Simulation summary

MoO2Cl2* + B* → MoO2Cl* + BCl* on Mo(110) (23.2 B/nm² precoverage), 1.12 nm² cell / rev-vdW-DF2 (remark: the barrier may be far too high, as the path may not begin at the reactant's lowest pose) / Mo-Cl distance in the transition state (breaking bond) 2.42 Å / Cl-B distance in the transition state (forming bond) 2.01 Å / magnitude of the transition state's imaginary frequency (rigid slab) 37 cm-1 / net Bader charge on the adsorbate in the transition state 0.40 e / zero-point correction to the forward barrier -0.06 eV
Mo(NH)(OH)Cl2* → Mo(NH)(OH)Cl* + Cl* on the Mo/N-terminated β-Mo2N(001) surface / rev-vdW-DF2 (remark: the program warned about an electronic state) / Mo-Cl distance in the transition state (breaking bond) 2.95 Å / magnitude of the transition state's imaginary frequency (rigid slab) 118 cm-1 / net Bader charge on the adsorbate in the transition state -1.40 e / zero-point correction to the forward barrier -0.03 eV
MoCl4* + H* -> MoCl3* + HCl* step on the Si-terminated Mo3Si(110) slab / rev-vdW-DF2 (remark: the saddle is only one stage's, and another may be higher; DFT didn't follow the whole path) / Mo-Cl distance in the transition state (breaking bond) 2.62 Å / Cl-H distance in the transition state (forming bond) 1.52 Å / magnitude of the transition state's imaginary frequency (rigid slab) 783 cm-1 / net Bader charge on the adsorbate in the transition state -1.11 e / zero-point correction to the forward barrier -0.11 eV
the reaction MoO2Cl2* → MoO2Cl* + Cl* on Mo/Si-terminated tetragonal MoSi2(110) / rev-vdW-DF2 (remark: it probably has a faster way to split) / Mo-Cl distance in the transition state (breaking bond) 3.23 Å / magnitude of the transition state's imaginary frequency (rigid slab) 73 cm-1 / net Bader charge on the adsorbate in the transition state -1.65 e / zero-point correction to the forward barrier -0.03 eV